Calculated properties

HSE06 on r²SCAN geometries run on amorphous mixed oxide of indium, gallium and zinc in the atomic proportions 5:1:3, Zn atom (neighbours O at 1.95, 1.95, 1.97 and 2.09 Å; nearest metal In at 2.85 Å; 2.23 Å from the defect) at an O vacancy (charge +2; the missing O was bonded to 2 In and 2 Zn; nearest metals In at 2.1 Å, Zn at 2.2 Å, In at 2.6 Å, Zn at 2.8 Å and In at 3.4 Å) (remark: such values missed their lab check; a learned potential made the glass) finished: electric quadrupole interaction constant C_Q(⁶⁷Zn) = 21.8 MHz, EFG asymmetry parameter η = 0.74
r2SCAN run on amorphous GaZnO_x (Ga/Zn = 1/1), Zn atom (bonded to 4 O; 3.65 Å from the defect) at an O vacancy holding one H (charge +1; as H on metal; the missing O was bonded to 1 Ga and 2 Zn; nearest metals Zn at 1.7 Å, Zn at 2.0 Å, Ga at 2.9 Å, Ga at 3.0 Å and Ga at 3.4 Å) (remark: such values missed their lab check; a learned potential made the glass) finished: electric quadrupole interaction constant C_Q(⁶⁷Zn) = 31.8 MHz, EFG asymmetry parameter η = 0.41
LAK on r²SCAN geometries run on amorphous mixed oxide of indium, gallium and zinc in the atomic proportions 2:1:3, Zn atom (bonded to 4 O; 3.03 Å from the defect) at interstitial H (charge -1; as H on metal; nearest metals Zn at 1.7 Å, In at 1.8 Å, Zn at 2.7 Å, Zn at 2.8 Å and Zn at 3.0 Å) (remark: such values missed their lab check; a learned potential made the glass; usually not the lowest form at this charge; includes a lasting rearrangement of the glass; the sign means little, as η is near 1) finished: electric quadrupole interaction constant C_Q(⁶⁷Zn) = 17.2 MHz
HSE06 on r²SCAN geometries run on amorphous GaZnO_x (Ga/Zn = 5/1), Zn atom (bonded to 4 O at 1.91 to 2.02 Å), quenched sample no. 5, free of defects (remark: such values missed their lab check; a learned potential made the glass) finished: electric quadrupole interaction constant C_Q(⁶⁷Zn) = 19.7 MHz